Simulation summary

- Ag2Te3 in C2/c: DFT-HSE06 theoretical direct gap Eg^dir 0.90 eV
- CaNbO3(OH) in P21: r2SCAN, of the electrons alone, at long wavelengths refractive index 2.035, birefringence Δn 0.198